Calculated properties

SnBe2SiP4 in I-4, O_i defect / the study of a defect (r2SCAN, against HSE06's band edges) / ΔE_f of the defect at midgap under optimal growth conditions for its formation 2.88 eV / interstitial formation energy at mid-gap (elemental reference) -2.09 eV
Be2ZnSe3 in Cc, Li_Be defect / the study of a defect (r2SCAN, against HSE06's band edges) / ΔE_f of the defect at midgap under optimal growth conditions for its formation -0.24 eV
Ta3LuO9 in P2_1/m, Be_i defect / the study of a defect (r2SCAN, against HSE06's band edges, with one trapped carrier's self-interaction removed) / ΔE_f of the defect at midgap under optimal growth conditions for its formation -2.51 eV / interstitial formation energy at mid-gap (elemental reference) -4.18 eV
Ga4Sb3As in I-42m, C_i defect / the study of a defect (r2SCAN+rVV10, against HSE06's band edges) / ΔE_f of the defect at midgap under optimal growth conditions for its formation 4.08 eV / interstitial formation energy at mid-gap (elemental reference) 4.08 eV
SnZn2GeAs4 in I-4, Zn_Ge defect / the study of a defect (r2SCAN, against HSE06's band edges) / ΔE_f of the defect at midgap under optimal growth conditions for its formation 0.47 eV
15R-ZnS, P_S defect / the study of a defect (r2SCAN, against HSE06's band edges, with one trapped carrier's self-interaction removed) / ΔE_f of the defect at midgap under optimal growth conditions for its formation 0.59 eV
In4GeS4 in Pa-3, interstitial H / the study of a defect (r2SCAN, against HSE06's band edges) / ΔE_f of the defect at midgap under optimal growth conditions for its formation 0.68 eV
Ca2Ge7O16 in P-4b2, v_Ge defect / the study of a defect (r2SCAN, against HSE06's band edges) / ΔE_f of the defect at midgap under optimal growth conditions for its formation 4.30 eV
SnIn2MgAs4 in I-42m, Si_As defect / the study of a defect (r2SCAN+rVV10, against HSE06's band edges) / ΔE_f of the defect at midgap under optimal growth conditions for its formation 1.69 eV
Al2Ge2O7 in C2/c, Cl_i defect / the study of a defect (r2SCAN, against HSE06's band edges) / ΔE_f of the defect at midgap under optimal growth conditions for its formation 3.12 eV / interstitial formation energy at mid-gap (elemental reference) 1.92 eV
La2NHCl2 in Ibam, Se_Cl defect / the study of a defect (r2SCAN, against HSE06's band edges) / ΔE_f of the defect at midgap under optimal growth conditions for its formation 1.04 eV
SnMg2GeP4 in I-4, Fe_Sn defect / the study of a defect (r2SCAN, against HSE06's band edges) / ΔE_f of the defect at midgap under optimal growth conditions for its formation 2.09 eV / defect formation energy E_f (most stable site, E_F at mid-gap, growth conditions favoring the defect) 2.09 eV
PdGeS3 in C2/m, Sb_Ge defect / the study of a defect (r2SCAN+rVV10, against HSE06's band edges) / ΔE_f of the defect at midgap under optimal growth conditions for its formation 1.09 eV
Cu2HgGeSe2S2 in C2, interstitial N / the study of a defect (r2SCAN, against HSE06's band edges) / ΔE_f of the defect at midgap under optimal growth conditions for its formation 3.69 eV / interstitial formation energy at mid-gap (elemental reference) 2.66 eV
TaZn2N3 in Cmc2_1, Cl_i defect / the study of a defect (r2SCAN, against HSE06's band edges) / ΔE_f of the defect at midgap under optimal growth conditions for its formation 5.58 eV / interstitial formation energy at mid-gap (elemental reference) 3.51 eV
Pb4Zr3TiO12 in I4mm, Ti vacancy / the study of a defect (r2SCAN, against HSE06's band edges) / ΔE_f of the defect at midgap under optimal growth conditions for its formation 1.41 eV